## ordered Sb₂Te₀.₅Se₂.₅ in Cm
BEEF-vdW results
mean atomic volume: 30.7 Å³/atom

## IrLaGeN in P4/nmm
DFT (PBEsol) results
calculated band gap: 0.00 eV

## K₃H₂F in Immm, Se incorporated on the F sublattice, substituted fraction x = 1/5
PBEsol+SOC results
remark: doubtful: the moment doesn't fit the electron count, so bands are partly filled on this k-mesh
total magnetic moment per cell: 0.678 μ_B
highest spin magnetic moment among all atomic sites: 0.242 μ_B
largest single-atom μ_orb (magnitude): 0.046 μ_B

## BaAg2Ge2 in I4/mmm, (100) surface, 6.8 Å film
r2SCAN+SOC results
specific surface energy: 0.85 J/m²

## Y₆Si₂SbTe₃ in P1̄, neutral missing Te atom (site 2 of 2), 36-site supercell, all Δμ = 0 relative to the elemental phases
hybrid DFT (HSE06) results
remark: doubtful: it includes the strain energy of another functional's geometry
ΔEf: 4.27 eV

## Ti3WSi8 in C222, neutral Si vacancy (next to 9 Si, 4 Ti and 1 W), 24-atom cell
hybrid DFT (HSE06) results
electronic DOS in a window of about ±0.4 eV centered on the Fermi energy: 0.286 states/eV per atom

## scandium zirconium germanide (ScZrGe) in P4/nmm, (001) facet, d_slab = 7.5 Å
DFT (PBEsol) results
specific surface energy: 1.07 J/m²

## Sn₂AsTe(112̄0) surface in R3m, d_slab = 4.1 Å
DFT (PBEsol) results
work function φ: 4.75 eV